Calculated properties

HISS predicts that a neutral W vacancy (next to 3 Hf, 12 V and 1 W) in HfV8W3 (space group P3m1) (36-atom cell) has a DOS within ~0.4 eV of E_F of 0.582 states/eV per atom.
BEEF-vdW predicts that Hf on the Ta site in CrB-type tantalum monoboride (1 of 14 replaced) has a DOS within ~0.4 eV of E_F of 0.195 states/eV per atom.
PBEsol gives Nb4Pd9Pt3 intermetallic (space group Cm) a DOS within ~0.4 eV of E_F of 0.543 states/eV per atom and an energy of mixing ΔE_mix (reference states: NbPt3 and NbPd3, both in space group Pmmn) of -26.57 meV per atom.
r2SCAN predicts that hafnium zirconium bismuth phosphide (Hf3ZrBi2P2) (space group P3m1) has a DOS within ~0.4 eV of E_F of 0.294 states/eV per atom.
HSE06 predicts that Pt2Au2Cu3 intermetallic (space group P-1) has a DOS within ~0.4 eV of E_F of 0.280 states/eV per atom.
r2SCAN predicts that Ge on the Sn site in Hf2Sn intermetallic (space group I4/mcm) (1 of 8 replaced) has a DOS within ~0.4 eV of E_F of 0.392 states/eV per atom.
HSE06 gives Re on the Ta site in A15 AuTa3 (space group Pm-3n) (1 of 24 replaced) a DOS within ~0.4 eV of E_F of 0.828 states/eV per atom.
vdW-DF-cx predicts that a neutral Ga vacancy (next to 4 Au and 6 Cu) in Au3Cu7Ga4 intermetallic (space group P-1) (simulation box of 28 atoms) has a DOS within ~0.4 eV of E_F of 0.305 states/eV per atom.
r2SCAN predicts that Zr on the Ti site in tantalum titanium carbide (Ta5Ti2C7) (space group R-3m) (x_Zr = 16.7%) has a DOS within ~0.4 eV of E_F of 0.281 states/eV per atom.
r2SCAN gives lithium thallium titanium chloride (LiTl2TiCl6) (space group R-3) (remark: doubtful: the run may have ended in a false, metastable or unconverged electronic or spin state) a DOS within ~0.4 eV of E_F of 0.289 states/eV per atom.
r2SCAN+SOC gives In on the Bi site in palladium bismuth oxide (Pd2BiO4) (space group P-1) (1 of 4 replaced) a DOS within ~0.4 eV of E_F of 0.200 states/eV per atom.
r2SCAN+SOC gives RuOs2Pd4 intermetallic (space group C2/m) a DOS within ~0.4 eV of E_F of 0.995 states/eV per atom.
SOGGA predicts that La5TlSe4 (space group I4/m) has a DOS within ~0.4 eV of E_F of 0.497 states/eV per atom.
r2SCAN predicts that Cr on the Mo site (site 2 of 2) in titanium molybdenum carbide (TiMoC) (space group R3m) (1 of 8 replaced) has a DOS within ~0.4 eV of E_F of 0.709 states/eV per atom.
HSE03 gives a neutral Si vacancy (next to 3 Rh, 1 Si and 5 Y) in yttrium rhodium silicide (Y3RhSi3) (space group P-1) (simulation box of 28 atoms) a DOS within ~0.4 eV of E_F of 0.498 states/eV per atom.
r2SCAN+SOC predicts that Ba3Zn4Ge2 (space group C2/m) has a DOS within ~0.4 eV of E_F of 0.535 states/eV per atom.
HSE06 gives a neutral Ge vacancy in Ba4GeP (space group P4/mmm) (simulation box of 24 atoms) (remark: doubtful: the average over energy may be far from the value at the Fermi level itself, and can even change the other way) a DOS within ~0.4 eV of E_F of 0.608 states/eV per atom.
HSE06 gives a neutral Pt vacancy (site 1 of 3) in Pt5Cu3 intermetallic (space group R-3m) (simulation box of 32 atoms) a DOS within ~0.4 eV of E_F of 0.479 states/eV per atom.
optB88-vdW predicts that the neutral C self-interstitial in Hf6CN (space group P-31c) (simulation box of 32 atoms) has a DOS within ~0.4 eV of E_F of 0.746 states/eV per atom.
PBEsol gives a neutral C vacancy (next to 6 Hf) in hafnium tantalum carbide (Hf5TaC2) (space group P3m1) (simulation box of 32 atoms) a DOS within ~0.4 eV of E_F of 0.821 states/eV per atom.
PBEsol gives cerium cobalt boride (CeCo12B6) (space group R-3m) a DOS within ~0.4 eV of E_F of 1.025 states/eV per atom, an electron spin polarization in an energy window around E_F of -25.57 % and a max. atomic spin moment m_s of 0.818 μB.
PBEsol predicts that TiIr2Ga intermetallic (space group P4/mmm) has a DOS within ~0.4 eV of E_F of 0.530 states/eV per atom.
r2SCAN predicts that Hg substituting for Zn (site 1 of 3) in SrZn11 (space group I41/amd) (1 in 22) has a DOS within ~0.4 eV of E_F of 0.184 states/eV per atom.
HSE06 gives a neutral Ti vacancy (site 4 of 5) in Ti5NbC3N3 (space group P3m1) (48-atom cell) a DOS within ~0.4 eV of E_F of 0.249 states/eV per atom.